Formula & Space group & Case & Theory & Formation energy of a neutral O vacancy including the random phase approximation correction [eV] \\
\hline
Cd3SiO5 & P4/nmm & neutral oxygen-site vacancy (VO) & r2SCAN with the RPA's correction & 3.11 \\
orthorhombic CaZrO3 & - & neutral oxygen-site vacancy (VO) & r2SCAN with the RPA's correction & 7.27 \\
orthorhombic InVO4 & - & neutral oxygen-site vacancy (v_O) & r2SCAN with the RPA's correction & 4.54 \\
tetragonal zircon BiVO4 & - & neutral oxygen-site vacancy (v_O) & r2SCAN with the RPA's correction & 4.77 \\
CoRh2O4 & Fd-3m & neutral oxygen-site vacancy (VO) & r2SCAN with the RPA's correction & 3.53 \\
LiTaO2 & P63/mmc & neutral oxygen-site vacancy (VO) & r2SCAN with the RPA's correction & 6.01 \\
Sr2FeIrO6 & P-1 & neutral oxygen-site vacancy (VO) & r2SCAN with the RPA's correction & 3.17 \\
zircon ScVO4 & - & neutral oxygen-site vacancy (v_O) & r2SCAN with the RPA's correction & 5.19 \\
zircon-type YVO4 & - & neutral oxygen-site vacancy (v_O) & r2SCAN with the RPA's correction & 5.40 \\
ilmenite-type CuVO3 & R-3 & neutral oxygen-site vacancy (v_O) & r2SCAN+rVV10 with the RPA's correction & 3.88 \\
Ti4CO5 & C2/m & neutral O vacancy & r2SCAN with the RPA's correction & 5.35 \\
CaPd3O4 & Pm-3n & neutral oxygen-site vacancy (VO) & r2SCAN with the RPA's correction & 3.40 \\